DFT results

CePt (Cmcm) by AM05 -> average DOS within approximately ±0.2 eV of the Fermi level 3.118 states/eV per atom, avg. Fermi velocity vF 1.242 10⁵ m/s, spin polarisation of the electronic states near the Fermi level 50.76 %, max. atomic spin moment ms 0.382 μB
Hf₅SnN₈ (F4̄3m, cubic) by HSE06 -> D_calc 10.09 g/cm3, mean nearest-neighbour (NN) spacing 2.113 Å, lattice constant a 9.042 Å, mean first-shell distance ⟨R⟩ for the Hf site 2.175 Å
Mn2HfMoO8 (Cmmm) by PBEsol -> volume per atom 10.4 Å³/atom
Ga₄NPAs₂ (P4̄m2, tetragonal) by SOGGA11 -> volume per atom 18.9 Å³/atom
EuSnSeTe (I4̄m2, tetragonal) by MACE-MPA-0 (machine-learned potential) (remark: without LO-TO splitting) -> top zone-centre optical mode 149 1/cm
Cu₂ZnSiSSe₃ (Cm, monoclinic), Cm order with 67% unlike pairs by PET-OMAD-S (machine-learned potential) -> volume per atom 19.9 Å³/atom
TiNb₃S₈ (P3̄m1, trigonal) by rMS-RPBEl -> average DOS within approximately ±0.4 eV of the Fermi level 0.488 states/eV per atom
CuZnGaSe₃ (P1, triclinic), Cm order with 71% unlike pairs by B3LYP -> theoretical bandgap 1.44 eV
RaSrO₄ (C2/m, monoclinic), at 12 GPa by HSE06 -> me* 0.53 mₑ
MoCrSb₄ (Cm, monoclinic) by HISS -> average DOS within approximately ±0.4 eV of the Fermi level 0.274 states/eV per atom, max. atomic spin moment ms 3.677 μB
YAg₂Al₂ (I4/mmm, tetragonal) by LDA -> volume per atom 19.1 Å³/atom
SrNbF6 (Fm-3m) by LDA (remark: without LO-TO splitting) -> top zone-centre optical mode 672 1/cm
NiPd₅Si₃ (I4̄m2, tetragonal), -1.5% uniaxial strain along [100] by LDA -> average DOS within approximately ±0.2 eV of the Fermi level 0.519 states/eV per atom
Ba₂TiSnO₆ (P4/mmm, tetragonal), P4/mmm order with 33% unlike pairs by r2SCAN -> total energy with respect to the Fm3̄m-ordered phase 10.59 meV per atom
LaAuCuGa₂ (P4/nmm, tetragonal), +1% biaxial strain in the (001) plane, other dimensions held by PBEsol -> theoretical bandgap 0.00 eV
Cu₅Si (C2/m, monoclinic), on the lattice of Cu5Ge by vdW-DF2 -> average DOS within approximately ±0.2 eV of the Fermi level 0.330 states/eV per atom